{"compound": "interstitial H near the a-SiO2/a-InGaZnO4 interface in structure model 2", "system": "5.1 Å into the amorphous InGaZnO4 from interface 2, bonded to 1 O at charge +1, bonded to 1 Ga at charge -1", "method": "r2SCAN", "remark": "one site in one model; shallow levels aren't counted", "only stable charge state within the gap of amorphous InGaZnO4 [e]": 1}
{"compound": "W_Ga + H near the interface of amorphous Al2O3 on amorphous InGaZnO4", "system": "2.4 Å into the amorphous InGaZnO4 from interface 1", "method": "HSE06", "remark": "one site in one model; shallow levels aren't counted", "only stable charge state within the gap of amorphous InGaZnO4 [e]": 4}